Simulation summary

Calculations on the (100) surface of Nb2Si (Pnma) (ending in Nb over Nb) with r2SCAN yield a vacuum work function of 4.1 eV.